Simulation summary

MoO6W (space group Pmma), Pmma site ordering, fraction of unlike pairs = 33% | PET-OMat-S (machine-learned potential) | energy relative to the Pmma order with 67% unlike pairs -0.547 meV/atom